DFT results

rhombohedral Sr$_{7}$Nb$_{6}$O$_{21}$ (space group R$\bar{3}$, no. 148) by r2SCAN meta-GGA => C15 -3.0 GPa
monoclinic Li$_{2}$InI$_{3}$ (space group C2/m, no. 12) by r²SCAN+rVV10 => formation enthalpy -1.03 eV/atom
YbMn2Si2 (space group I4/mmm) by r2SCAN meta-GGA => log-log slope of magnetic moment versus volume 0.88, bulk modulus 78.6 GPa
Rb3Sn2(SO4)2Cl3 (space group C2/m) by r2SCAN meta-GGA => bandgap pressure coefficient α$_{P}$ -85.5 meV/GPa, calculated band gap volume deformation potential 1.72 eV, calculated a$_{V}$ (lowest direct gap) 1.69 eV, bulk modulus 20.1 GPa
tetragonal Y$_{2}$CuAu$_{3}$Ga$_{4}$ (space group P$\bar{4}$m2, no. 115) by r2SCAN meta-GGA => per-atom electron population of the occupied Ga(4s) states 1.2, centroid of the occupied Ga 4s PDOS (E$_{F}$ = 0) -6.86 eV, per-atom electron population of the occupied Ga(4p) states 2.5, centroid of the occupied Ga 4p PDOS (E$_{F}$ = 0) -3.28 eV
rhombohedral Sr$_{2}$La$_{2}$CoW$_{2}$O$_{12}$ (space group R$\bar{3}$m, no. 166) by r²SCAN+U => mean Bader effective charge Q$_{B}$ of Sr 1.66 e, mean Bader effective charge Q$_{B}$ of La 2.20 e, mean Bader effective charge Q$_{B}$ of Co 1.44 e, mean Bader effective charge Q$_{B}$ of W 3.16 e, mean Bader effective charge Q$_{B}$ of O -1.29 e
monoclinic CsNaMoS$_{4}$ (space group P2$_{1}$/m, no. 11) by r²SCAN + SOC => r2SCAN+SOC band gap 1.62 eV
C2H10K4N2OPbSe4 (space group P-1) by r²SCAN+rVV10 => per-atom electron population of the occupied C(2p) states 2.9, band center ε_2p − E$_{VBM}$ of occupied C states -5.85 eV, per-atom electron population of the occupied O(2p) states 5.0, band center ε_2p − E$_{VBM}$ of occupied O states -4.80 eV, per-atom electron population of the occupied N(2p) states 4.1, band center ε_2p − E$_{VBM}$ of occupied N states -5.03 eV
monoclinic MnPd$_{8}$Te$_{2}$ (space group C2/m, no. 12) by r2SCAN meta-GGA => Fermi-level density of states 0.39 per eV per atom
HoTl3 (space group Pm-3m) by r2SCAN meta-GGA (remark: 4f levels left out) => calculated band gap with SOC 0.00 eV
WPdPt6 (space group P4/mmm) by r2SCAN meta-GGA => formation enthalpy -0.21 eV/atom
tetragonal Y$_{2}$RuZnC (space group P4/mmm, no. 123) by r2SCAN meta-GGA => bulk elastic modulus 117 GPa
rhombohedral MgCu$_{4}$Ge$_{2}$ (space group R$\bar{3}$m, no. 166) by r2SCAN meta-GGA => minimum Cu–Ge interatomic distance 2.44 Å, NN Cu–Cu separation 2.47 Å, minimum Mg–Ge interatomic distance 2.87 Å
trigonal Ac$_{3}$Zn$_{2}$CoO$_{9}$ (space group P$\bar{3}$m1, no. 164) by r²SCAN+U => magnetization M 0.00 Bohr magnetons per atom
tetragonal Ca$_{2}$AgZn$_{3}$Al$_{4}$ (space group P$\bar{4}$m2, no. 115) by r2SCAN meta-GGA => bulk elastic modulus 66 GPa
orthorhombic C$_{3}$H$_{5}$N$_{3}$O$_{2}$ (space group Pna2$_{1}$, no. 33) by r²SCAN + SOC => r2SCAN+SOC band gap 4.83 eV
ZrTaRu2 (space group P4/mmm) by r2SCAN meta-GGA => imaginary part of the interband dielectric function at 0.5 eV 57, imaginary part of the interband dielectric function at 0.75 eV 33, imaginary part of the interband dielectric function at 1 eV 22, imaginary part of the interband dielectric function at 1.25 eV 18, imaginary part of the interband dielectric function at 1.5 eV 17, imaginary part of the interband dielectric function at 2 eV 19
K2Zn3RuF12 (space group R-3m) by r²SCAN shifted to the HSE06 gap => calculated absorption onset relative to the band gap 0.03 eV, direct absorption onset at α = 10 μm⁻¹ 4.98 eV, coefficient of direct absorption for 589 nm light 0.00 per μm, ideal solar cell efficiency η (thickness L = 0.5 μm, direct absorption) 2.0 %
Na2HI (space group P4/nmm) by r2SCAN meta-GGA => mean Bader effective charge Q$_{B}$ of Na 0.85 e, mean Bader effective charge Q$_{B}$ of H -0.82 e, mean Bader effective charge Q$_{B}$ of I -0.89 e
monoclinic BaMn$_{2}$O(PO$_{4}$)$_{2}$ (space group C2, no. 5) by r²SCAN+U => effective mass of holes in the a direction 3.7 m_e, m*$_{h}$,b 14 m_e
C2H4CuN8O2 (space group P-1) by r²SCAN+rVV10 => VBM offset between the two spin channels 0.40 eV, conduction band edge splitting ΔE$_{c}$ between spin channels 2.38 eV
Ti5Co4Ag (space group P4/mmm) by r2SCAN meta-GGA => optical dielectric constant (real part, 633 nm) 7.1, absorptive part ε$_{2}$ of the complex permittivity for 633 nm light 17
orthorhombic Ba$_{3}$AgAu$_{3}$ (space group Imm2, no. 44) by r2SCAN meta-GGA => minimum Ag–Au interatomic distance 2.77 Å, NN Au–Au separation 2.95 Å, minimum Ba–Au interatomic distance 3.33 Å
TlSnVBr6 (space group P312) by r²SCAN+U+rVV10 => per-atom electron population of the occupied Tl(6s) states 2.0, band center ε_6s − E$_{VBM}$ of occupied Tl states -4.14 eV, per-atom electron population of the occupied Tl(6p) states 0.8, per-atom electron population of the occupied Sn(5s) states 1.7, band center ε_5s − E$_{VBM}$ of occupied Sn states -5.76 eV, per-atom electron population of the occupied Sn(5p) states 1.6
trigonal YTc$_{2}$O$_{8}$ (space group P$\bar{3}$m1, no. 164) by r²SCAN+rVV10 => magnetic polarization J 0.071 T, spin polarization at the Fermi level 91 %
FeIrAl2 (space group I4/mmm) by r2SCAN meta-GGA => net spin moment μ$_{S}$ from a spin-orbit calculation 0.86 μB per formula unit
monoclinic V$_{3}$OF$_{11}$ (space group P2$_{1}$, no. 4) by r²SCAN+U+rVV10 => magnetic polarization J 0.064 T
CaY (space group P-3m1) by r2SCAN meta-GGA => average Bader volume of Ca 28.1 Å³, average Bader volume of Y 46.5 Å³
monoclinic ordered Sr$_{1.25}$Ca$_{0.75}$MnFeO$_{6}$ (space group Cm, no. 8) by r²SCAN+U => magnetization M 0.55 Bohr magnetons per atom
tetragonal K$_{2}$MgWO$_{2}$(PO$_{4}$)$_{2}$ (space group P4$_{1}$2$_{1}$2, no. 92) by r²SCAN shifted to the HSE06 gap => long-wavelength index of refraction 1.69, electronic part of the relative permittivity (ε$_{el}$) 2.87, real refractive index (589 nm) 1.72, long-wavelength birefringence 0.026, birefringence Δn at 589 nm 0.028, Abbe value 36
Sr2NiB10 (space group Pbam) by r2SCAN meta-GGA => imaginary part of the interband dielectric function at 3 eV 7.5, imaginary part of the interband dielectric function at 5 eV 4.6
triclinic Nb$_{2}$MoO$_{8}$ (space group P1, no. 1) by r2SCAN meta-GGA => C44 54.7 GPa, C55 34.6 GPa, C66 45.9 GPa, C14 4.0 GPa, C15 -0.1 GPa, C16 0.6 GPa